DFT results

We ran r2SCAN+SOC on SnPd2Sr5 in Fmmm, #69 and found that its density of states within about 0.4 eV of the Fermi energy is 0.562 states/eV per atom. We ran r²SCAN on neutral antisite tellurium on the bismuth sublattice in BiTeS2O in P4/nmm, #129 (cell size N_atoms = 40) and found that its density of states within about 0.4 eV of the Fermi energy is 0.167 states/eV per atom. We ran r²SCAN on neutral antisite silicon on the carbon sublattice in GaTi4SiC2 in P-6m2, #187 (cell size N_atoms = 32) and found that its density of states within about 0.4 eV of the Fermi energy is 0.375 states/eV per atom. When W3Ta2Ti in P4/mmm, #123 is calculated with optB86b-vdW, the density of states within about 0.4 eV of the Fermi energy is 1.063 states/eV per atom. When neutral antisite palladium on the selenium sublattice in Zn2Pd8Se in P4/mmm, #123 (cell size N_atoms = 44) is calculated with r2SCAN+D3(BJ)-ATM, the density of states within about 0.4 eV of the Fermi energy is 0.733 states/eV per atom. We ran LDA on zinc at a substitutional site (12-fold site) in beta-W (1/32 substitution) and found that its density of states within about 0.4 eV of the Fermi energy is 0.471 states/eV per atom. We ran HSE06 on a neutral Sn vacancy in Ag2SnGeTe4 in Fmm2 (32-atom cell) and found that its density of states within about 0.4 eV of the Fermi energy is 0.324 states/eV per atom. When fluorine incorporated on the oxygen sublattice in Cu7SrO12 in Im-3, #204 (1/24 substitution) is calculated with r²SCAN, the density of states within about 0.4 eV of the Fermi energy is 0.396 states/eV per atom. When Sn4Ir4Ca3 in I-43m, #217 is calculated with LDA (VWN), the density of states within about 0.4 eV of the Fermi energy is 0.472 states/eV per atom. We ran HSE06 on neutral interstitial xenon in La3CaSe4 in Pm-3m, #221 (cell size N_atoms = 32) and found that its density of states within about 0.4 eV of the Fermi energy is 0.381 states/eV per atom. We ran LDA on a neutral vacant molybdenum site (site 1 of 2) in Co3Ru3Mo2 in P-6m2, #187 (cell size N_atoms = 24) and found that its density of states within about 0.4 eV of the Fermi energy is 1.284 states/eV per atom, its spin polarisation near the Fermi level is -0.22 %, its net spin magnetisation per cell is 0.178 μB and its max. atomic spin moment m_s is 0.029 μB. We ran r²SCAN on TiTaAlC in P-6m2 and found that its density of states within about 0.4 eV of the Fermi energy is 0.321 states/eV per atom. We ran PBEsol on neutral antisite niobium on the titanium sublattice (site 1 of 4) in NbTi4HfN6 in P4mm, #99 (cell size N_atoms = 48) and found that its density of states within about 0.4 eV of the Fermi energy is 0.405 states/eV per atom. When AgRh3Ni5 in Fmm2 is calculated with r²SCAN, the density of states within about 0.4 eV of the Fermi energy is 1.010 states/eV per atom, the spin polarisation near the Fermi level is -54.93 % and the max. atomic spin moment m_s is 0.943 μB. We ran SCAN on a neutral In vacancy in IrInO4 in I41md (24-atom cell) and found that its density of states within about 0.4 eV of the Fermi energy is 0.579 states/eV per atom. We ran PBEsol on a neutral vacant antimony site in SnCu2SrSb2 in P-3m1, #164 (cell size N_atoms = 24) and found that its density of states within about 0.4 eV of the Fermi energy is 0.376 states/eV per atom.